Computed values

| formula | system | method | remark | result |
|---|---|---|---|---|
| O-on-As defect near the interface of Al2O3 on an As-terminated In0.5Ga0.5As(001) substrate | 4.4 Å into the In0.5Ga0.5As from interface 1, the upper As-terminated (001) face of In0.5Ga0.5As against Al2O3, at a site bonded to 2 Ga + 2 In | HSE06 | one site in one model; one charge is only metastable; this method missed its lab check; includes rebonding | vertical trap level above E_V of In0.5Ga0.5As, charge state 0 → +1 0.16 eV; lattice relaxation energy following the vertical 0 → +1 transition 0.52 eV; configuration coordinate displacement ΔQ for the +1/0 transition 6.5 amu^½ Å |
| As vacancy near the pseudomorphic In0.5Ga0.5As/InP(001) interface | 6.6 Å into the In0.5Ga0.5As from interface 1, at a site bonded to 2 Ga + 2 In | HSE06 | one site in one model; a metastable level; this method missed its lab check | vertical trap level above E_V of In0.5Ga0.5As, charge state +3 → +2 0.53 eV; lattice relaxation energy following the vertical +3 → +2 transition 0.50 eV; configuration coordinate displacement ΔQ for the +3/+2 transition 9.9 amu^½ Å |